DFT results

Crystal & Space group & Functional & Remark & ΔE$_{mix}$ vs. P6/mmm ZrB$_2$ and P6/mmm VB$_2$ [meV per atom] \\
\hline
ZrV2B6 & R-3m & r2SCAN meta-GGA & doubtful: it includes the strain energy of another functional's geometry & 104.2 \\